DFT results

- YSc2N3 [C2/m], C2/m order with 50% unlike pairs: PBEsol volume 12.2 Å³/atom
- Li$_2$ZnSnS$_4$ (lithium zinc tin sulfide) [I$\bar{4}$2m], +1.5% uniaxial strain along [100]: PBE volume 21.7 Å³/atom
- GeSc$_2$S$_2$Te$_2$ [I$\bar{4}$m2]: PBEsol volume 24.3 Å³/atom
- intermetallic Au$_2$CuSn$_3$ [C2/m]: BLYP volume 24.5 Å³/atom